{"formula": "MgHgZn₂S₄", "sg": "R3m", "case": "(112̄0) slab, 7.8 Å film", "xc": "DFT-HSE06", "electron affinity [eV]": 3.59}
{"formula": "Pb4SnTe5", "sg": "Immm", "case": "(100) surface, 4.5 Å film", "xc": "SevenNet-l3i5 (machine-learned potential)", "surface energy [J/m2]": 0.15}
{"formula": "Ag₂Se₃STa₂O₁₄", "sg": "Pm", "xc": "rev-vdW-DF2", "energy of mixing from AgSe2TaO7 and AgS2TaO7 in the Cmcm structure [meV/atom]": 1.472}
{"formula": "TlTe", "sg": "C2/c", "case": "Cd(Tl) center, 1 in 16", "xc": "DFT-PBEsol", "substitution energy [eV]": 0.15}
{"formula": "Pd₅CuSe₈", "sg": "I4̄m2", "case": "Cᵢ⁰ center, 28-atom cell, from the pure elements", "xc": "PET-MAD-S 1.6 (machine-learned potential)", "defect formation energy [eV]": 3.44}
{"formula": "Fe₂CoPd₃", "sg": "P4/mmm", "case": "(110) slab, 3.7 Å film", "xc": "vdW-DF-C09", "remark": "doubtful: it includes the strain energy of another functional's geometry", "surface energy [J/m2]": 2.44}
{"formula": "CdGe₂O₅", "sg": "P1̄", "case": "(100) slab, 9.7 Å film", "xc": "DFT-HSE06", "calculated smallest direct gap [eV]": 3.461}
{"formula": "MgYPd", "sg": "Pnma", "xc": "PET-MAD-S 1.6 (machine-learned potential)", "remark": "without LO-TO splitting", "top optical phonon [cm-1]": 267}